DFT results

Task: estimate the r2SCAN result for SrY₃Rh₈ (R3m, rhombohedral).
Answer: bulk modulus 153 GPa